First-principles data

Within r2SCAN, Sc2Pd2Sn [R-3m] is found to have an imaginary part of the interband dielectric function at 0.5 eV of 32, an imaginary part of the interband dielectric function at 0.75 eV of 41, an imaginary part of the interband dielectric function at 1 eV of 33, an imaginary part of the interband dielectric function at 1.25 eV of 23, an imaginary part of the interband dielectric function at 1.5 eV of 24 and an imaginary part of the interband dielectric function at 2 eV of 21.

Ga3Ge [I4/mmm, tetragonal] was studied in r2SCAN, where its imaginary part of the interband dielectric function at 3 eV equals 7.9 and its imaginary part of the interband dielectric function at 5 eV equals 1.7.

Pd9Zr2Sb [P4/mmm, tetragonal] was studied in r2SCAN, where its imaginary part of the interband dielectric function at 3 eV equals 16 and its imaginary part of the interband dielectric function at 5 eV equals 8.3.

Within r2SCAN, Hg4Na2K [I4/mmm, tetragonal] is found to have an imaginary part of the interband dielectric function at 0.5 eV of 18, an imaginary part of the interband dielectric function at 0.75 eV of 13, an imaginary part of the interband dielectric function at 1 eV of 16, an imaginary part of the interband dielectric function at 1.25 eV of 14, an imaginary part of the interband dielectric function at 1.5 eV of 6.9 and an imaginary part of the interband dielectric function at 2 eV of 3.0.

Sn3Pt2PdYLa2 [Amm2, orthorhombic] was studied in r2SCAN, where its imaginary part of the interband dielectric function at 0.5 eV equals 25, its imaginary part of the interband dielectric function at 0.75 eV equals 31, its imaginary part of the interband dielectric function at 1 eV equals 29, its imaginary part of the interband dielectric function at 1.25 eV equals 27, its imaginary part of the interband dielectric function at 1.5 eV equals 30 and its imaginary part of the interband dielectric function at 2 eV equals 20.

Within r2SCAN, Cu2NiMn [P4/mmm, tetragonal] is found to have an imaginary part of the interband dielectric function at 0.5 eV of 13, an imaginary part of the interband dielectric function at 0.75 eV of 13, an imaginary part of the interband dielectric function at 1 eV of 27, an imaginary part of the interband dielectric function at 1.25 eV of 41, an imaginary part of the interband dielectric function at 1.5 eV of 34 and an imaginary part of the interband dielectric function at 2 eV of 20.

Au2MgSc3 [Pmc2_1, orthorhombic] was studied in r2SCAN, where its imaginary part of the interband dielectric function at 0.5 eV equals 66, its imaginary part of the interband dielectric function at 0.75 eV equals 45, its imaginary part of the interband dielectric function at 1 eV equals 34, its imaginary part of the interband dielectric function at 1.25 eV equals 25, its imaginary part of the interband dielectric function at 1.5 eV equals 21 and its imaginary part of the interband dielectric function at 2 eV equals 14.

Within r2SCAN, TmAsS [Pnma, orthorhombic] is found to have an imaginary part of the interband dielectric function at 3 eV of 5.7 and an imaginary part of the interband dielectric function at 5 eV of 11.